Calculated properties

## InGaZnO$_{4}$ in the amorphous phase, Zn atom (neighbours O at 1.85, 1.91, 1.96 and 2.16 Å; nearest metal Zn at 2.75 Å; 2.4 Å from the defect) at an O vacancy (charge +2; the missing O was bonded to 1 In, 1 Ga and 1 Zn; nearest metals In at 2.1 Å, Ga at 2.3 Å, Zn at 2.4 Å, In at 3.0 Å and In at 3.4 Å)
HSE06 on r2SCAN geometries results
remark: such values missed their lab check; a learned potential made the glass
⁶⁷Zn quadrupolar coupling constant C_Q: 33.3 MHz
electric-field-gradient (EFG) asymmetry η: 0.75

## quartz (SiO$_{2}$) in P3$_{2}$21, No. 154, Pb$_\text{Si}$ defect, charge 0, atom: Si with 4 O at 1.60 to 1.62 Å, 3.3 Å from the defect
r2SCAN ΔSCF results
remark: such values missed their lab check; the frozen core may make Si's shifts 10 to 20% too large
Si 2p core-level shift relative to the perfect crystal: -0.34 eV
initial-state contribution to the Si 2p core-level shift relative to the perfect crystal: -0.18 eV
ΔE$_{B}$(Si 2p) due to final-state effects (vs. the pristine host): -0.16 eV